Within CCSD(T)//ωB97X-D3(BJ), the electron-induced cleavage of a free Mo(CO)2(PH3) molecule into neutral Mo(CO)(PH3), the CO⁺ fragment ion and 2 outgoing electrons (remark: not checked against measurements; some of this molecule's thresholds have a large triples correction; a ground state's spin is unsure) is found to have a reaction threshold energy from thermochemistry at 0 K of 16.55 eV.